1. Ga3BP4 (space group Amm2), neutral B interstitial, 32-atom cell: SOGGA calculated maximum gap around the Fermi energy 0.443 eV, calculated energy of the lowest unoccupied state relative to the highest occupied state 0.000 eV
2. In2GaN3 (space group P-4m2), Zn incorporated on the In sublattice (site 3 of 3), site fraction 1/16: DFT-r2SCAN calculated maximum gap around the Fermi energy 0.325 eV, calculated energy of the lowest unoccupied state relative to the highest occupied state 0.000 eV
3. Cs2Ag2ZrS3Se (space group P1), neutral Ag monovacancy (site 1 of 2), periodic cell with 36 atoms: DFT-HSE06 calculated maximum gap around the Fermi energy 3.013 eV, calculated energy of the lowest unoccupied state relative to the highest occupied state 0.000 eV
4. CdSnPAs (space group I2_12_12_1): HISS calculated maximum gap around the Fermi energy 1.149 eV, calculated energy of the lowest unoccupied state relative to the highest occupied state 1.149 eV
5. NbVO5 (space group C2/m), Mo incorporated on the Nb sublattice, site fraction 1/6: HSE06+D3(BJ) calculated maximum gap around the Fermi energy 2.231 eV, calculated energy of the lowest unoccupied state relative to the highest occupied state 1.494 eV, net spin magnetic moment per cell 1 μB, largest atomic spin magnetic moment 0.798 μB
6. Pb2PdCl6 (space group P21/c): CAM-B3LYP calculated maximum gap around the Fermi energy 5.973 eV, calculated energy of the lowest unoccupied state relative to the highest occupied state 5.973 eV
7. Sr2ScBiO6 (space group P21/c), Hf substituting for Sc, 1 in 4: DFT-HSE06 (remark: doubtful) calculated maximum gap around the Fermi energy 2.478 eV
8. scheelite-type YVO4 (space group I41/a): r2SCAN0 calculated maximum gap around the Fermi energy 5.419 eV, calculated energy of the lowest unoccupied state relative to the highest occupied state 5.419 eV; vs lab value: YVO4 (I41/amd): band gap 3.8 eV